DFT results

Calculations on Mg3Al2P4 (C2/c) (at 3 GPa) with mTASK yield a photon energy at which the absorption coefficient reaches 10 μm⁻¹ of 4.118 eV, a reflectivity at 589 nm of 20.67 %, a refractive index at 589 nm of 2.667, a k at 589 nm of 0.000, a refractive index at 193 nm of 2.888 and a k at 193 nm of 2.646. Calculations on As2S2Se (R-3m) (under biaxial strain of -0.75% in the (0001) plane) with DFT (LDA) yield a conduction-band effective mass of 0.17 mₑ.